Calculated properties

Fe solute at the Cu(111)∥bcc-Ta(110) CSL interface, most stable solute site, one solute atom every 0.78 nm², 14:10 match of surface cells, rotated 10.2°, Ta strained 3.1% and -2.7% in-plane / DFT (r2SCAN) (remark: an idealized interface, with no sites tried inside the Ta) / minimum Fe-Cu distance from the solute: 2.48 angstrom / minimum Fe-Ta distance from the solute: 2.54 angstrom / Bader charge on the Fe solute atom: 0.13 e / Hirshfeld-projected local moment on the Fe impurity atom: 2.78 Bohr magnetons / Voronoi volume VV of solute Fe: 13.3 Å^3